Computed values

compound	space group	expt.	functional	result
P5 Sc1	P2₁/m	-	r2SCAN with independent particles and G0W0's gap, at long wavelengths	long-wave birefringence by independent particles 0.198; long-wave refractive index by independent particles 3.65
Cu1 Ga2 I1 Se3	Cm	-	r2SCAN+rVV10 with independent particles and HSE06's gap, at long wavelengths	long-wave birefringence by independent particles 0.093; long-wave refractive index by independent particles 2.63
Hf1 O2 Se2 Zr1	R3	-	r2SCAN with independent particles and HSE06's gap, at long wavelengths	long-wave birefringence by independent particles 0.000
Cu1 Ga1 Na2 P2	Pmmn	-	r2SCAN+rVV10 with independent particles and HSE06's gap, at long wavelengths	long-wave birefringence by independent particles 0.965; long-wave refractive index by independent particles 3.14
chalcopyrite CdSnP₂	I4̄2d	refractive index = 3.1 (chalcopyrite, at 1600 nm)	r2SCAN with independent particles and r2SCAN's gap, at long wavelengths	long-wave birefringence by independent particles 0.027; long-wave refractive index by independent particles 3.31
Al4 Mo3 O16 Zn4	P6₃mc	-	r2SCAN with independent particles and HSE06's gap, at long wavelengths	long-wave birefringence by independent particles 0.225; long-wave refractive index by independent particles 2.23
Cu1 I1 P4 S3	P1̄	-	r2SCAN+rVV10 with independent particles and HSE06's gap, at long wavelengths	long-wave birefringence by independent particles 0.203; long-wave refractive index by independent particles 2.47
B1 In1 O2	P6₃/m	-	r2SCAN with independent particles and HSE06's gap, at long wavelengths	long-wave birefringence by independent particles 0.573; long-wave refractive index by independent particles 1.95